r²SCAN run on tetragonal Sc4MgAu5 (P4/mmm) finished: optical dielectric constant (real part, 633 nm) = -5.8, imaginary part of the dielectric function at 633 nm = 9.1
r²SCAN run on Rh2Ga (I4/mmm) finished: optical dielectric constant (real part, 633 nm) = -3.0, imaginary part of the dielectric function at 633 nm = 26